At the AM05 level, CsCl-type ScAl shows a N(E) within ~0.2 eV of E_F of 0.402 states/eV per atom and an average band velocity magnitude at E_F of 4.590 10⁵ m/s. At the DFT-PBEsol level, B2 rhodium aluminide shows a N(E) within ~0.2 eV of E_F of 0.297 states/eV per atom, an average band velocity magnitude at E_F of 5.380 10⁵ m/s, a Voigt–Reuss–Hill shear modulus of 100.0 GPa, an isotropic Young's modulus in the Voigt–Reuss–Hill (VRH) scheme of 259.4 GPa, an elastic stiffness coefficient c11 of 314.3 GPa and an elastic stiffness coefficient c12 of 162.5 GPa. At the LDA (VWN) level, AlRu [P63/mmc] shows a N(E) within ~0.2 eV of E_F of 0.557 states/eV per atom and an average band velocity magnitude at E_F of 5.714 10⁵ m/s. At the revPBE level, NaNSe3 [R-3c] (remark: doubtful: it relaxed to a cell whose proportions differ from the given one's by over 8%) shows a N(E) within ~0.2 eV of E_F of 0.698 states/eV per atom. According to optB88-vdW, rutile-type ruthenium(IV) oxide has a N(E) within ~0.2 eV of E_F of 0.559 states/eV per atom. At the DFT-PBEsol level, Ti2WAl5 [P4/mmm] shows a N(E) within ~0.2 eV of E_F of 0.527 states/eV per atom, a Voigt–Reuss–Hill shear modulus of 70.14 GPa, an isotropic Young's modulus in the Voigt–Reuss–Hill (VRH) scheme of 178.6 GPa, an elastic stiffness coefficient c11 of 183.9 GPa, an elastic stiffness coefficient c12 of 138.8 GPa and an elastic stiffness coefficient c13 of 82.64 GPa. According to DFT (LDA), Ba [Im-3m] (at 3 GPa) (remark: doubtful) has a N(E) within ~0.2 eV of E_F of 0.958 states/eV per atom. At the DFT-PBEsol level, Heusler ZrAu2In [Fm-3m] shows a N(E) within ~0.2 eV of E_F of 0.345 states/eV per atom, a Voigt–Reuss–Hill shear modulus of 31.61 GPa, an isotropic Young's modulus in the Voigt–Reuss–Hill (VRH) scheme of 88.34 GPa, an elastic stiffness coefficient c11 of 156.6 GPa, an elastic stiffness coefficient c12 of 136.7 GPa and an elastic stiffness coefficient c44 of 65.13 GPa.